Computed values

According to PBEsol, wurtzite GaN with Zn on 16.7% of the cation sites and Zr on 16.7% of the cation sites ((0001) film at -2% biaxial strain, one quasi-random Ga32Zn8Zr8N48 cell, uniform polarization reversal through the layered hexagonal structure) (remark: not checked against measurements) has a ΔEsw (switching barrier) of 433.9 meV per formula unit, a total energy change on polarization reversal with the dopant configuration frozen of -3.9 meV per formula unit and a half the switched polarization along c of 131.3 μC/cm².